a-HfO2 (6.7 OH/nm²), reaction MoO2Cl2 → MoO2Cl* + Cl* at a full inhibitor layer of butylphosphonic acid (bound by BuPO3H2 + OH* → PC4H10O3* + H2O; 3.3 per nm²), 1.19 nm² surface unit cell, gas-phase pressure of 10 Pa | transition-state theory on rev-vdW-DF2//r2SCAN+rVV10 (remark: not checked against measurements; an unconfirmed saddle; one patch of a glass that a learned potential made; the product can fall back, so it assumes a further step that takes 1 s; with estimated vibrations) | log10 of the net rate per site in s⁻¹ at 250 °C, ignoring competing reactions -9.4 | log10 of the net rate per site in s⁻¹ at 400 °C, ignoring competing reactions -10.4 | log10 of the net rate per site in s⁻¹ at 550 °C, ignoring competing reactions -11.0
a-Si3N4 with 4.3 NH2/nm² and 4.3 NH/nm², reaction N-H* + Si2Cl6 → N-SiCl3* + SiHCl3, 1.16 nm² surface unit cell, gas-phase pressure of 10 Pa | transition-state theory on ωB97M-V//r2SCAN+rVV10 (remark: r2SCAN+rVV10 missed its lab check on sticking probabilities; a higher saddle may lie on the way; includes a surface proton's move; its edge-sharing tetrahedra may be unusually reactive; one patch of a glass that a learned potential made; the slab has a lower form; with estimated vibrations) | log10 of the net rate per site in s⁻¹ at 150 °C, ignoring competing reactions 3.2 | log10 of the net rate per site in s⁻¹ at 250 °C, ignoring competing reactions 2.5 | log10 of the net rate per site in s⁻¹ at 350 °C, ignoring competing reactions 1.8 | log10 of the net rate per site in s⁻¹ at 450 °C, ignoring competing reactions 1.3
Mo(110) (clean surface), reaction C5HF6O2* + H2 → Hhfac + H* at a full inhibitor layer of hexafluoroacetylacetone (enol) (bound by Hhfac → C5HO2F6* + ½ H2; 2.6 per nm²), 1.54 nm² surface unit cell, gas-phase pressure of 10 Pa | transition-state theory on optB88-vdW//r2SCAN+rVV10 (remark: r2SCAN+rVV10 missed its lab check on layers' densities and losses; the loss may only thin the layer) | log10 of the net rate per site in s⁻¹ at 150 °C, ignoring competing reactions -27.3 | log10 of the net rate per site in s⁻¹ at 250 °C, ignoring competing reactions -18.4 | log10 of the net rate per site in s⁻¹ at 350 °C, ignoring competing reactions -13.7 | log10 of the net rate per site in s⁻¹ at 450 °C, ignoring competing reactions -10.4
methylated a-SiO2 (SiOCH model) with 2.8 Si-CH3 and 1.4 OH per nm², reaction OH* + EtSH → SEt* + H2O (EtSH = ethanethiol), 1.45 nm² surface unit cell, gas-phase pressure of 10 Pa | transition-state theory on r2SCAN+rVV10 (remark: this method missed its lab check on sticking probabilities; one patch of a glass that a learned potential made; the slab may have a lower form; with estimated vibrations) | log10 of the net rate per site in s⁻¹ at 150 °C, ignoring competing reactions -12.9 | log10 of the net rate per site in s⁻¹ at 250 °C, ignoring competing reactions -10.5 | log10 of the net rate per site in s⁻¹ at 350 °C, ignoring competing reactions -8.9 | log10 of the net rate per site in s⁻¹ at 450 °C, ignoring competing reactions -7.7
Ru(0001) (clean surface), reaction HfCl4 → HfCl3* + Cl* at a full inhibitor layer of diethyl disulfide (bound by Et2S2 → 2 C2H5S*; 2.5 per nm²), less one molecule per cell,, 1.57 nm² surface unit cell, gas-phase pressure of 10 Pa | transition-state theory on r2SCAN+rVV10 (remark: not checked against measurements; from a constrained structure, not a true saddle; the inhibitors move aside, over an unknown barrier; the product can fall back, so it assumes a further step that takes 1 s; with estimated vibrations) | log10 of the net rate per site in s⁻¹ at 150 °C, ignoring competing reactions -1.4 | log10 of the net rate per site in s⁻¹ at 250 °C, ignoring competing reactions -1.0 | log10 of the net rate per site in s⁻¹ at 350 °C, ignoring competing reactions -0.8
bare W(110), reaction Ru(tmm)(CO)3 → Ru(tmm)(CO)3* (between the inhibitors; Ru(tmm)(CO)3 = tricarbonyl(trimethylenemethane)ruthenium) at a full inhibitor layer of (dimethylamino)trimethylsilane (bound by SiMe3(NMe2) → SiC5H14N* + ½ H2; 2.0 per nm²), 1.48 nm² cell, gas at 10 Pa | transition-state theory on optB88-vdW//r2SCAN+rVV10 (remark: not checked against measurements; from a constrained structure, not a true saddle; the top may be a constrained point on the way into the layer; with estimated vibrations) | log10 of the net rate per site in s⁻¹ at 150 °C, ignoring competing reactions -17.4 | log10 of the net rate per site in s⁻¹ at 250 °C, ignoring competing reactions -14.4 | log10 of the net rate per site in s⁻¹ at 350 °C, ignoring competing reactions -12.3
a-Al2O3 (7.2 OH/nm²), reaction O-[C10H23Si]* + MoCl5 → O-MoCl4* + [C10H23Si]Cl at a full inhibitor layer of (dimethylamino)dimethyl(octyl)silane (bound by SiMe2(nOct)(NMe2) + H* → SiC10H23* + C2H7N; 2.7 per nm²), less one molecule per cell,, 1.11 nm² surface unit cell, gas-phase pressure of 10 Pa | transition-state theory on optB88-vdW//r2SCAN+rVV10 (remark: not checked against measurements; an unconfirmed saddle; energies may be too low, as the slab itself rearranged; one patch of a glass that a learned potential made; the separated products may be too high; the slab has a lower form; with estimated vibrations) | log10 of the net rate per site in s⁻¹ at 250 °C, ignoring competing reactions -2.8 | log10 of the net rate per site in s⁻¹ at 400 °C, ignoring competing reactions -2.5 | log10 of the net rate per site in s⁻¹ at 550 °C, ignoring competing reactions -2.3
Cu(111) (clean surface), reaction [C4H9S]* + HfCl4 → Cl* + [C4H9S]HfCl3 at a full inhibitor layer of butanethiol (bound by BuSH → C4H9S* + ½ H2; 6.1 per nm²), less one molecule per cell,, 1.48 nm² surface unit cell, gas-phase pressure of 10 Pa | transition-state theory on optB88-vdW//r2SCAN+rVV10 (remark: not checked against measurements; from a constrained structure, not a true saddle; the products lie above the transition state; the separated products may be too high; the top may be a constrained point on the way into the layer; with estimated vibrations) | log10 of the net rate per site in s⁻¹ at 150 °C, ignoring competing reactions -5.8 | log10 of the net rate per site in s⁻¹ at 250 °C, ignoring competing reactions -4.8 | log10 of the net rate per site in s⁻¹ at 350 °C, ignoring competing reactions -4.1
hydroxylated monoclinic ZrO2(-111) facet bearing 4.5 bridging OH groups per square nanometer, reaction [C4H9O]* + Ru(tmm)(CO)3 → [C4H9O]Ru(tmm)(CO)2* + CO (Ru(tmm)(CO)3 = tricarbonyl(trimethylenemethane)ruthenium) at a full inhibitor layer of butanal (bound by butanal + H* → C4H9O*; 3.0 per nm²), 1.33 nm² surface unit cell, gas-phase pressure of 10 Pa | transition-state theory on r2SCAN+rVV10 (remark: not checked against measurements; an unconfirmed saddle; the separated products may be too high; with estimated vibrations) | log10 of the net rate per site in s⁻¹ at 150 °C, ignoring competing reactions -18.8 | log10 of the net rate per site in s⁻¹ at 250 °C, ignoring competing reactions -15.3 | log10 of the net rate per site in s⁻¹ at 350 °C, ignoring competing reactions -12.9
amorphous Ta2O5 with 4.7 OH per nm², reaction Ru(PhEt)(Et-chd) → Ru(PhEt)* + Et-chd (Ru(PhEt)(Et-chd) = (1-ethyl-1,4-cyclohexadiene)(ethylbenzene)ruthenium), 1.27 nm² cell, gas at 10 Pa | transition-state theory on r2SCAN+rVV10 (remark: this method missed its lab check on sticking probabilities; a lower path may exist; a structure isn't fully relaxed; one patch of a glass that a learned potential made; the saddle may be that of another motion; the slab has a lower form; with estimated vibrations) | log10 of the net rate per site in s⁻¹ at 150 °C, ignoring competing reactions -20.3 | log10 of the net rate per site in s⁻¹ at 250 °C, ignoring competing reactions -15.6 | log10 of the net rate per site in s⁻¹ at 350 °C, ignoring competing reactions -13.5 | log10 of the net rate per site in s⁻¹ at 450 °C, ignoring competing reactions -12.1
clean TiN(100) surface, reaction [C2H3O2]* + MoCl5 → Cl* + [C2H3O2]MoCl4* at a full inhibitor layer of acetic acid (bound by AcOH → C2H3O2* + ½ H2; 5.6 per nm²), 1.78 nm² surface unit cell, gas-phase pressure of 10 Pa | transition-state theory on r2SCAN+rVV10 (remark: not checked against measurements; each molecule is taken to wait as the bound ion; from a constrained structure, not a true saddle; its electronic state is in doubt; the adsorbed precursor is ionized, so this holds only at about one per cell; the product can fall back, so it assumes a further step that takes 1 s; with estimated vibrations) | log10 of the net rate per site in s⁻¹ at 250 °C, ignoring competing reactions -6.1 | log10 of the net rate per site in s⁻¹ at 400 °C, ignoring competing reactions -5.2 | log10 of the net rate per site in s⁻¹ at 550 °C, ignoring competing reactions -5.7
Si0.5Ge0.5(100), with OH on each dimer's Si and H on its Ge, on alternate sides of the row, reaction aniline → NHPh* + H* (by N-H scission, opening one of the surface's Si-Ge bonds), 1.22 nm² surface unit cell, gas-phase pressure of 10 Pa | transition-state theory on ωB97M-V//r2SCAN+rVV10 (remark: r2SCAN+rVV10 missed its lab check on sticking probabilities; a higher saddle may lie on the way; one random arrangement of the alloy; the product can fall back, so it assumes a further step that takes 1 s) | log10 of the net rate per site in s⁻¹ at 150 °C, ignoring competing reactions -3.7 | log10 of the net rate per site in s⁻¹ at 250 °C, ignoring competing reactions -3.8 | log10 of the net rate per site in s⁻¹ at 350 °C, ignoring competing reactions -5.2 | log10 of the net rate per site in s⁻¹ at 450 °C, ignoring competing reactions -6.4
Co(0001) (clean surface), reaction Ru(EtCp)2 → Ru(EtCp)* + EtCp* (Ru(EtCp)2 = bis(ethylcyclopentadienyl)ruthenium) at a full inhibitor layer of butanethiol (bound by BuSH → C4H9S* + ½ H2; 6.1 per nm²), 1.47 nm² surface unit cell, gas-phase pressure of 10 Pa | transition-state theory on rev-vdW-DF2//r2SCAN+rVV10 (remark: not checked against measurements; a surface atom is drawn up, over an unknown barrier; from a constrained structure, not a true saddle; the final products' energy is unknown; the top may be a constrained point on the way into the layer; with estimated vibrations) | log10 of the net rate per site in s⁻¹ at 150 °C, ignoring competing reactions -54.1 | log10 of the net rate per site in s⁻¹ at 250 °C, ignoring competing reactions -44.0 | log10 of the net rate per site in s⁻¹ at 350 °C, ignoring competing reactions -37.1
disordered RuO2 layer on Ru(0001), with 3.8 OH per nm² (a model of ruthenium's native oxide), reaction O-H* + Ru(tmm)(CO)3 → O-Ru(CO)3(tmm·H)* (Ru(tmm)(CO)3 = tricarbonyl(trimethylenemethane)ruthenium) at a full inhibitor layer of (dimethylamino)trimethylsilane (bound by SiMe3(NMe2) + H* → SiC3H9* + C2H7N; 2.5 per nm²), less one molecule per cell,, 1.57 nm² cell, gas at 10 Pa | transition-state theory on rev-vdW-DF2//r2SCAN+rVV10 (remark: not checked against measurements; its electronic state is in doubt; one patch of a glass that a learned potential made; other bonds change too; the product can fall back, so it assumes a further step that takes 1 s; with estimated vibrations) | log10 of the net rate per site in s⁻¹ at 150 °C, ignoring competing reactions -17.2 | log10 of the net rate per site in s⁻¹ at 250 °C, ignoring competing reactions -16.6 | log10 of the net rate per site in s⁻¹ at 350 °C, ignoring competing reactions -16.2
a-TiO2 (4.1 OH/nm²), reaction MoCl5 → MoCl4* + Cl* at a full inhibitor layer of acetylacetone (enol) (bound by Hacac + OH* → C5H7O2* + H2O; 2.0 per nm²), less one molecule per cell,, 1.46 nm² surface unit cell, gas-phase pressure of 10 Pa | transition-state theory on HSE06-D3(BJ)//r2SCAN+rVV10 (remark: not checked against measurements; from a constrained structure, not a true saddle; one patch of a glass that a learned potential made; the product can fall back, so it assumes a further step that takes 1 s; the true top may be higher; with estimated vibrations) | log10 of the net rate per site in s⁻¹ at 250 °C, ignoring competing reactions 2.1 | log10 of the net rate per site in s⁻¹ at 400 °C, ignoring competing reactions -1.4 | log10 of the net rate per site in s⁻¹ at 550 °C, ignoring competing reactions -3.7
Cu2O(100) with 5.6 bridging OH per nm² (a model of copper's native oxide), reaction CoCp(CO)2 → C7H4CoO2* + H* (by C-H scission; CoCp(CO)2 = dicarbonyl(cyclopentadienyl)cobalt), 1.43 nm² cell, gas at 10 Pa | transition-state theory on r2SCAN+rVV10 (remark: this method missed its lab check on sticking probabilities; a by-product's leaving isn't counted; the product can fall back, so it assumes a further step that takes 1 s; with estimated vibrations) | log10 of the net rate per site in s⁻¹ at 150 °C, ignoring competing reactions -6.6 | log10 of the net rate per site in s⁻¹ at 250 °C, ignoring competing reactions -5.5 | log10 of the net rate per site in s⁻¹ at 350 °C, ignoring competing reactions -5.6 | log10 of the net rate per site in s⁻¹ at 450 °C, ignoring competing reactions -6.7
bare C54-TiSi2(001) slab, reaction C4H7O* → C3H7* + CO* at a full inhibitor layer of butanal (bound by butanal → C4H7O* + H*; 3.8 per nm²), supercell area of 1.57 nm² | transition-state theory on r2SCAN+rVV10 (remark: this method missed its lab check on layers' densities and losses; the product can fall back, so it assumes a further step that takes 1 s; the products may lie far above their lowest places; the slab has a lower form) | log10 of the net rate per site in s⁻¹ at 150 °C, ignoring competing reactions -16.0 | log10 of the net rate per site in s⁻¹ at 250 °C, ignoring competing reactions -12.9 | log10 of the net rate per site in s⁻¹ at 350 °C, ignoring competing reactions -10.9 | log10 of the net rate per site in s⁻¹ at 450 °C, ignoring competing reactions -9.4